Calculated properties

rhombohedral AcO3Ti (R-3c) (double counting: following, kelvin: 600) was studied in PBEsol+DMFT at 600 K, paramagnetic, where its DMFT-calculated electronic gap of the paramagnet equals 0.0 eV, its correlation-induced mass enhancement calculated with DMFT equals 2.0, its γ_DMFT per f.u. equals 10.8 mJ/(mol K²), its largest long-time local moment (z component, paramagnetic DMFT) equals 0.5 μ_B and its largest DMFT instantaneous local moment m_inst along the spin quantisation axis equals 1.35 μ_B.